Calculated properties

compound  space group  system  functional  remark  result
lithium tantalum niobium oxide Li2TaNbO6  R3  under biaxial strain of +2% in the (0001) plane  PBEsol  -  strain perpendicular to the (0001) plane -1.137 %
yttrium gallium oxide YGaO3  R32  -  MACE-MPA-0 (machine-learned potential)  without LO-TO splitting  top zone-centre optical mode 601 1/cm
tin silicide SnSi11  R3  -  HSE06  -  calculated band-gap energy 0.9 eV
LiLaTi2O6  I-42m  -  r2SCAN  -  calculated band-gap energy 2.5 eV
1T-HfS2  P-3m1  +2% strain along the [1-100] axis, no transverse cell relaxation  PBE+D3(BJ)  -  directionally averaged hole effective mass (harmonic mean) 0.682 m_0; strain-induced change in total energy 3.763 meV/atom; stress along the uniaxial loading direction (positive for tension) 2.756 GPa
hafnium zirconium nitride Hf4ZrN5  R-3m  under biaxial strain of -1.5% in the (0001) plane  revTPSS  -  density of states within about 0.2 eV of the Fermi energy 0.307 states/eV per atom
zinc-blende SnGe  -  -  RPBE  -  K0 42 GPa
ZrGe4SiN8  C2/m  -  PET-OMat-S (machine-learned potential)  -  formation energy -0.3 eV per atom
niobium nickel tin silicide Nb8Ni2SnSi  P422  biaxially strained by +2.25% in the (110) plane, cell otherwise fixed  PBEsol  -  mean NN distance 2.586 Å; minimum distance from Sn to its nearest neighbors 2.582 Å; maximum first-shell bond length around tin 2.858 Å
magnesium mercury oxide MgHg7O8  P3m1  -  SevenNet-0 (machine-learned potential)  -  K0 83 GPa
indium gallium aluminum antimonide InGaAlSb3  P3m1  -  PET-MAD-S 1.6 (machine-learned potential)  -  mean atomic volume 31 Å³/atom
MgNiCr4O8  F-43m  +2.4% biaxial strain in the (111) plane  PET-OMat-S (machine-learned potential)  -  strain-induced change in total energy 11.74 meV/atom; avg. in-plane stress (+ = tension) 6.907 GPa